Calculated properties

[Boltzmann equation in PET-MAD, on a structure that the potential relaxed and DFT didn't] HgGa2SnP4 (space group #82), temperature: 300, grain: 50: direction-averaged lattice thermal conductivity at room temperature from the phonon BTE with a machine-learning interatomic potential = 9.96 W/m-K, lattice contribution to the thermal conductivity at room temperature, maximum over all directions (Boltzmann transport, machine-learnt potential) = 10.62 W/m-K, lowest principal lattice thermal conductivity (LTC) at room temperature from a phonon BTE calculation with a machine learning potential (MLP) = 8.64 W/m-K, lattice thermal conductivity anisotropy ratio κ_max/κ_min at room temperature (BTE, machine-learned potential) = 1.23, MLIP-BTE average κ_lat at room temperature with no isotope scattering = 10.47 W/m-K, average fractional linewidth Γ/ω at room temperature from the phonon BTE with an ML potential = 0.59 %
[Boltzmann equation in PET-MAD, on a structure that the potential relaxed and DFT didn't] CsMg4P3 (space group #123), temperature: 300: direction-averaged lattice thermal conductivity at room temperature from the phonon BTE with a machine-learning interatomic potential = 3.79 W/m-K, MLIP-BTE average κ_lat at room temperature with no isotope scattering = 3.86 W/m-K, average fractional linewidth Γ/ω at room temperature from the phonon BTE with an ML potential = 1.71 %, MLIP-BTE fraction of phonon thermal conductivity arising from intermode tunneling at room temperature = 3.20 %, four-phonon scattering fraction for heat-carrying phonons at room temperature (BTE, MLIP) = 10.1 %, phonon mean free path at 50% cumulative lattice thermal conductivity at room temperature (BTE, machine-learning potential) = 15.5 nm
[Boltzmann equation in PET-MAD, on a structure that the potential relaxed and DFT didn't] Au2InAlTe4 (space group I222), temperature: 300: direction-averaged lattice thermal conductivity at room temperature from the phonon BTE with a machine-learning interatomic potential = 1.04 W/m-K, lattice contribution to the thermal conductivity at room temperature, maximum over all directions (Boltzmann transport, machine-learnt potential) = 1.42 W/m-K, lowest principal lattice thermal conductivity (LTC) at room temperature from a phonon BTE calculation with a machine learning potential (MLP) = 0.33 W/m-K, lattice thermal conductivity anisotropy ratio κ_max/κ_min at room temperature (BTE, machine-learned potential) = 4.37, MLIP-BTE average κ_lat at room temperature with no isotope scattering = 1.04 W/m-K, average fractional linewidth Γ/ω at room temperature from the phonon BTE with an ML potential = 3.88 %
[Boltzmann equation in PET-MAD, on a structure that the potential relaxed and DFT didn't] La6CuIn3Te14 (space group #143), temperature: 300: direction-averaged lattice thermal conductivity at room temperature from the phonon BTE with a machine-learning interatomic potential = 0.51 W/m-K, lattice contribution to the thermal conductivity at room temperature, maximum over all directions (Boltzmann transport, machine-learnt potential) = 0.52 W/m-K, lowest principal lattice thermal conductivity (LTC) at room temperature from a phonon BTE calculation with a machine learning potential (MLP) = 0.51 W/m-K, lattice thermal conductivity anisotropy ratio κ_max/κ_min at room temperature (BTE, machine-learned potential) = 1.02, MLIP-BTE average κ_lat at room temperature with no isotope scattering = 0.51 W/m-K, average fractional linewidth Γ/ω at room temperature from the phonon BTE with an ML potential = 2.61 %
[Boltzmann equation in PET-OMat, on a structure that the potential relaxed and DFT didn't] MgMnAl2O6 (space group #146), temperature: 300 (remark: without scattering by spins): direction-averaged lattice thermal conductivity at room temperature from the phonon BTE with a machine-learning interatomic potential = 19.46 W/m-K, lattice contribution to the thermal conductivity at room temperature, maximum over all directions (Boltzmann transport, machine-learnt potential) = 21.06 W/m-K, lowest principal lattice thermal conductivity (LTC) at room temperature from a phonon BTE calculation with a machine learning potential (MLP) = 18.66 W/m-K, lattice thermal conductivity anisotropy ratio κ_max/κ_min at room temperature (BTE, machine-learned potential) = 1.13, MLIP-BTE average κ_lat at room temperature with no isotope scattering = 19.59 W/m-K, 300 K lattice thermal conductivity (LTC) along a from the Peierls–Boltzmann equation using a machine-learned potential = 18.66 W/m-K
[Boltzmann equation in PET-MAD, on a structure that the potential relaxed and DFT didn't] CaPt3O6 (space group #65), temperature: 300: direction-averaged lattice thermal conductivity at room temperature from the phonon BTE with a machine-learning interatomic potential = 46.38 W/m-K, lattice contribution to the thermal conductivity at room temperature, maximum over all directions (Boltzmann transport, machine-learnt potential) = 56.62 W/m-K, lowest principal lattice thermal conductivity (LTC) at room temperature from a phonon BTE calculation with a machine learning potential (MLP) = 35.77 W/m-K, lattice thermal conductivity anisotropy ratio κ_max/κ_min at room temperature (BTE, machine-learned potential) = 1.58, MLIP-BTE average κ_lat at room temperature with no isotope scattering = 47.04 W/m-K, average fractional linewidth Γ/ω at room temperature from the phonon BTE with an ML potential = 0.60 %
[Boltzmann equation in PET-MAD, on a structure that the potential relaxed and DFT didn't] LaSiAsPH (space group #29), temperature: 300: direction-averaged lattice thermal conductivity at room temperature from the phonon BTE with a machine-learning interatomic potential = 6.72 W/m-K, lattice contribution to the thermal conductivity at room temperature, maximum over all directions (Boltzmann transport, machine-learnt potential) = 10.01 W/m-K, lowest principal lattice thermal conductivity (LTC) at room temperature from a phonon BTE calculation with a machine learning potential (MLP) = 3.04 W/m-K, lattice thermal conductivity anisotropy ratio κ_max/κ_min at room temperature (BTE, machine-learned potential) = 3.29, MLIP-BTE average κ_lat at room temperature with no isotope scattering = 6.76 W/m-K, average fractional linewidth Γ/ω at room temperature from the phonon BTE with an ML potential = 1.16 %
[Boltzmann equation in PET-MAD, on a structure that the potential relaxed and DFT didn't] NaAl2GeAs (space group #156), temperature: 300: direction-averaged lattice thermal conductivity at room temperature from the phonon BTE with a machine-learning interatomic potential = 5.22 W/m-K, lattice contribution to the thermal conductivity at room temperature, maximum over all directions (Boltzmann transport, machine-learnt potential) = 7.00 W/m-K, lowest principal lattice thermal conductivity (LTC) at room temperature from a phonon BTE calculation with a machine learning potential (MLP) = 1.67 W/m-K, lattice thermal conductivity anisotropy ratio κ_max/κ_min at room temperature (BTE, machine-learned potential) = 4.20, MLIP-BTE average κ_lat at room temperature with no isotope scattering = 5.31 W/m-K, average fractional linewidth Γ/ω at room temperature from the phonon BTE with an ML potential = 1.77 %
[Boltzmann equation in PET-MAD, on a structure that the potential relaxed and DFT didn't] Ruddlesden-Popper SrLa2Al2O7 (space group #139), temperature: 300: direction-averaged lattice thermal conductivity at room temperature from the phonon BTE with a machine-learning interatomic potential = 8.82 W/m-K, lattice contribution to the thermal conductivity at room temperature, maximum over all directions (Boltzmann transport, machine-learnt potential) = 9.83 W/m-K, lowest principal lattice thermal conductivity (LTC) at room temperature from a phonon BTE calculation with a machine learning potential (MLP) = 6.81 W/m-K, lattice thermal conductivity anisotropy ratio κ_max/κ_min at room temperature (BTE, machine-learned potential) = 1.44, MLIP-BTE average κ_lat at room temperature with no isotope scattering = 8.83 W/m-K, average fractional linewidth Γ/ω at room temperature from the phonon BTE with an ML potential = 1.94 %
[Boltzmann equation in PET-MAD, on a structure that the potential relaxed and DFT didn't] Co2Al4O9 (space group C2/m), temperature: 300: direction-averaged lattice thermal conductivity at room temperature from the phonon BTE with a machine-learning interatomic potential = 42.60 W/m-K, lattice contribution to the thermal conductivity at room temperature, maximum over all directions (Boltzmann transport, machine-learnt potential) = 51.37 W/m-K, lowest principal lattice thermal conductivity (LTC) at room temperature from a phonon BTE calculation with a machine learning potential (MLP) = 32.40 W/m-K, lattice thermal conductivity anisotropy ratio κ_max/κ_min at room temperature (BTE, machine-learned potential) = 1.59, MLIP-BTE average κ_lat at room temperature with no isotope scattering = 42.66 W/m-K, average fractional linewidth Γ/ω at room temperature from the phonon BTE with an ML potential = 0.47 %
[Boltzmann equation in PET-MAD, on a structure that the potential relaxed and DFT didn't] YHSe (space group P-6m2), temperature: 300, grain: 20: direction-averaged lattice thermal conductivity at room temperature from the phonon BTE with a machine-learning interatomic potential = 18.57 W/m-K, lattice contribution to the thermal conductivity at room temperature, maximum over all directions (Boltzmann transport, machine-learnt potential) = 21.25 W/m-K, lowest principal lattice thermal conductivity (LTC) at room temperature from a phonon BTE calculation with a machine learning potential (MLP) = 17.23 W/m-K, lattice thermal conductivity anisotropy ratio κ_max/κ_min at room temperature (BTE, machine-learned potential) = 1.23, MLIP-BTE average κ_lat at room temperature with no isotope scattering = 22.04 W/m-K, average fractional linewidth Γ/ω at room temperature from the phonon BTE with an ML potential = 0.34 %
[Boltzmann equation in PET-MAD, on a structure that the potential relaxed and DFT didn't] Ag2Sn2Ge3P6 (space group #121), temperature: 300: direction-averaged lattice thermal conductivity at room temperature from the phonon BTE with a machine-learning interatomic potential = 0.82 W/m-K, lattice contribution to the thermal conductivity at room temperature, maximum over all directions (Boltzmann transport, machine-learnt potential) = 0.84 W/m-K, lowest principal lattice thermal conductivity (LTC) at room temperature from a phonon BTE calculation with a machine learning potential (MLP) = 0.76 W/m-K, lattice thermal conductivity anisotropy ratio κ_max/κ_min at room temperature (BTE, machine-learned potential) = 1.10, MLIP-BTE average κ_lat at room temperature with no isotope scattering = 0.82 W/m-K, average fractional linewidth Γ/ω at room temperature from the phonon BTE with an ML potential = 2.30 %
[Boltzmann equation in PET-MAD, on a structure that the potential relaxed and DFT didn't] NaIn5Te8 (space group #119), temperature: 300: direction-averaged lattice thermal conductivity at room temperature from the phonon BTE with a machine-learning interatomic potential = 0.84 W/m-K, lattice contribution to the thermal conductivity at room temperature, maximum over all directions (Boltzmann transport, machine-learnt potential) = 0.95 W/m-K, lowest principal lattice thermal conductivity (LTC) at room temperature from a phonon BTE calculation with a machine learning potential (MLP) = 0.60 W/m-K, lattice thermal conductivity anisotropy ratio κ_max/κ_min at room temperature (BTE, machine-learned potential) = 1.58, MLIP-BTE average κ_lat at room temperature with no isotope scattering = 0.84 W/m-K, average fractional linewidth Γ/ω at room temperature from the phonon BTE with an ML potential = 2.36 %
[Boltzmann equation in PET-OMat, on a structure that the potential relaxed and DFT didn't] KNa2NiO2 (space group #139), temperature: 300: direction-averaged lattice thermal conductivity at room temperature from the phonon BTE with a machine-learning interatomic potential = 2.12 W/m-K, lattice contribution to the thermal conductivity at room temperature, maximum over all directions (Boltzmann transport, machine-learnt potential) = 2.40 W/m-K, lowest principal lattice thermal conductivity (LTC) at room temperature from a phonon BTE calculation with a machine learning potential (MLP) = 1.56 W/m-K, lattice thermal conductivity anisotropy ratio κ_max/κ_min at room temperature (BTE, machine-learned potential) = 1.54, MLIP-BTE average κ_lat at room temperature with no isotope scattering = 2.13 W/m-K, average fractional linewidth Γ/ω at room temperature from the phonon BTE with an ML potential = 7.70 %
[Boltzmann equation in PET-MAD, on a structure that the potential relaxed and DFT didn't] ordered Na2In0.5Ga1.5BiSb7 (space group #6), temperature: 300: direction-averaged lattice thermal conductivity at room temperature from the phonon BTE with a machine-learning interatomic potential = 0.63 W/m-K, lattice contribution to the thermal conductivity at room temperature, maximum over all directions (Boltzmann transport, machine-learnt potential) = 1.19 W/m-K, lowest principal lattice thermal conductivity (LTC) at room temperature from a phonon BTE calculation with a machine learning potential (MLP) = 0.31 W/m-K, lattice thermal conductivity anisotropy ratio κ_max/κ_min at room temperature (BTE, machine-learned potential) = 3.81, MLIP-BTE average κ_lat at room temperature with no isotope scattering = 0.63 W/m-K, average fractional linewidth Γ/ω at room temperature from the phonon BTE with an ML potential = 4.09 %
[Boltzmann equation in PET-MAD, on a structure that the potential relaxed and DFT didn't] CaSb2O6 (space group P-31m), temperature: 300: direction-averaged lattice thermal conductivity at room temperature from the phonon BTE with a machine-learning interatomic potential = 14.40 W/m-K, lattice contribution to the thermal conductivity at room temperature, maximum over all directions (Boltzmann transport, machine-learnt potential) = 18.31 W/m-K, lowest principal lattice thermal conductivity (LTC) at room temperature from a phonon BTE calculation with a machine learning potential (MLP) = 6.58 W/m-K, lattice thermal conductivity anisotropy ratio κ_max/κ_min at room temperature (BTE, machine-learned potential) = 2.78, MLIP-BTE average κ_lat at room temperature with no isotope scattering = 14.57 W/m-K, average fractional linewidth Γ/ω at room temperature from the phonon BTE with an ML potential = 0.81 %
[Boltzmann equation in PET-MAD, on a structure that the potential relaxed and DFT didn't] Cu4GeO4 (space group #88), temperature: 300: direction-averaged lattice thermal conductivity at room temperature from the phonon BTE with a machine-learning interatomic potential = 2.79 W/m-K, lattice contribution to the thermal conductivity at room temperature, maximum over all directions (Boltzmann transport, machine-learnt potential) = 3.47 W/m-K, lowest principal lattice thermal conductivity (LTC) at room temperature from a phonon BTE calculation with a machine learning potential (MLP) = 1.43 W/m-K, lattice thermal conductivity anisotropy ratio κ_max/κ_min at room temperature (BTE, machine-learned potential) = 2.43, MLIP-BTE average κ_lat at room temperature with no isotope scattering = 2.81 W/m-K, average fractional linewidth Γ/ω at room temperature from the phonon BTE with an ML potential = 2.74 %
[Boltzmann equation in PET-MAD, on a structure that the potential relaxed and DFT didn't] CuBe2AlO4 (space group P-3m1), temperature: 300: direction-averaged lattice thermal conductivity at room temperature from the phonon BTE with a machine-learning interatomic potential = 81.94 W/m-K, lattice contribution to the thermal conductivity at room temperature, maximum over all directions (Boltzmann transport, machine-learnt potential) = 99.67 W/m-K, lowest principal lattice thermal conductivity (LTC) at room temperature from a phonon BTE calculation with a machine learning potential (MLP) = 46.48 W/m-K, lattice thermal conductivity anisotropy ratio κ_max/κ_min at room temperature (BTE, machine-learned potential) = 2.14, MLIP-BTE average κ_lat at room temperature with no isotope scattering = 84.21 W/m-K, average fractional linewidth Γ/ω at room temperature from the phonon BTE with an ML potential = 0.40 %
[Boltzmann equation in PET-MAD, on a structure that the potential relaxed and DFT didn't] LiNbTeSe (space group P63mc), temperature: 300: direction-averaged lattice thermal conductivity at room temperature from the phonon BTE with a machine-learning interatomic potential = 6.85 W/m-K, lattice contribution to the thermal conductivity at room temperature, maximum over all directions (Boltzmann transport, machine-learnt potential) = 9.14 W/m-K, lowest principal lattice thermal conductivity (LTC) at room temperature from a phonon BTE calculation with a machine learning potential (MLP) = 2.25 W/m-K, lattice thermal conductivity anisotropy ratio κ_max/κ_min at room temperature (BTE, machine-learned potential) = 4.06, MLIP-BTE average κ_lat at room temperature with no isotope scattering = 7.21 W/m-K, average fractional linewidth Γ/ω at room temperature from the phonon BTE with an ML potential = 1.83 %
[Boltzmann equation in PET-MAD, on a structure that the potential relaxed and DFT didn't] Li4Mg3Te3I4 (space group #146), temperature: 300: direction-averaged lattice thermal conductivity at room temperature from the phonon BTE with a machine-learning interatomic potential = 2.10 W/m-K, lattice contribution to the thermal conductivity at room temperature, maximum over all directions (Boltzmann transport, machine-learnt potential) = 2.17 W/m-K, lowest principal lattice thermal conductivity (LTC) at room temperature from a phonon BTE calculation with a machine learning potential (MLP) = 2.06 W/m-K, lattice thermal conductivity anisotropy ratio κ_max/κ_min at room temperature (BTE, machine-learned potential) = 1.05, MLIP-BTE average κ_lat at room temperature with no isotope scattering = 2.11 W/m-K, average fractional linewidth Γ/ω at room temperature from the phonon BTE with an ML potential = 3.14 %
[Boltzmann equation in PET-MAD, on a structure that the potential relaxed and DFT didn't] BiCu2SbS4 (space group P21/c), temperature: 300: direction-averaged lattice thermal conductivity at room temperature from the phonon BTE with a machine-learning interatomic potential = 1.68 W/m-K, MLIP-BTE average κ_lat at room temperature with no isotope scattering = 1.68 W/m-K, average fractional linewidth Γ/ω at room temperature from the phonon BTE with an ML potential = 3.82 %, MLIP-BTE fraction of phonon thermal conductivity arising from intermode tunneling at room temperature = 8.78 %, four-phonon scattering fraction for heat-carrying phonons at room temperature (BTE, MLIP) = 12.4 %, phonon mean free path at 50% cumulative lattice thermal conductivity at room temperature (BTE, machine-learning potential) = 49.8 nm
[Boltzmann equation in PET-MAD, on a structure that the potential relaxed and DFT didn't] AgBe3AlTe5 (space group #20), temperature: 300: direction-averaged lattice thermal conductivity at room temperature from the phonon BTE with a machine-learning interatomic potential = 3.64 W/m-K, lattice contribution to the thermal conductivity at room temperature, maximum over all directions (Boltzmann transport, machine-learnt potential) = 3.98 W/m-K, lowest principal lattice thermal conductivity (LTC) at room temperature from a phonon BTE calculation with a machine learning potential (MLP) = 3.02 W/m-K, lattice thermal conductivity anisotropy ratio κ_max/κ_min at room temperature (BTE, machine-learned potential) = 1.32, MLIP-BTE average κ_lat at room temperature with no isotope scattering = 3.82 W/m-K, average fractional linewidth Γ/ω at room temperature from the phonon BTE with an ML potential = 1.09 %
[Boltzmann equation in PET-MAD, on a structure that the potential relaxed and DFT didn't] ZnAl4Sb4Te (space group #160), temperature: 300: direction-averaged lattice thermal conductivity at room temperature from the phonon BTE with a machine-learning interatomic potential = 18.66 W/m-K, lattice contribution to the thermal conductivity at room temperature, maximum over all directions (Boltzmann transport, machine-learnt potential) = 20.08 W/m-K, lowest principal lattice thermal conductivity (LTC) at room temperature from a phonon BTE calculation with a machine learning potential (MLP) = 15.81 W/m-K, lattice thermal conductivity anisotropy ratio κ_max/κ_min at room temperature (BTE, machine-learned potential) = 1.27, MLIP-BTE average κ_lat at room temperature with no isotope scattering = 19.14 W/m-K, average fractional linewidth Γ/ω at room temperature from the phonon BTE with an ML potential = 0.49 %
[Boltzmann equation in PET-MAD, on a structure that the potential relaxed and DFT didn't] CuAgP4 (space group #4), temperature: 300: direction-averaged lattice thermal conductivity at room temperature from the phonon BTE with a machine-learning interatomic potential = 0.84 W/m-K, lattice contribution to the thermal conductivity at room temperature, maximum over all directions (Boltzmann transport, machine-learnt potential) = 0.98 W/m-K, lowest principal lattice thermal conductivity (LTC) at room temperature from a phonon BTE calculation with a machine learning potential (MLP) = 0.57 W/m-K, lattice thermal conductivity anisotropy ratio κ_max/κ_min at room temperature (BTE, machine-learned potential) = 1.71, MLIP-BTE average κ_lat at room temperature with no isotope scattering = 0.84 W/m-K, average fractional linewidth Γ/ω at room temperature from the phonon BTE with an ML potential = 4.20 %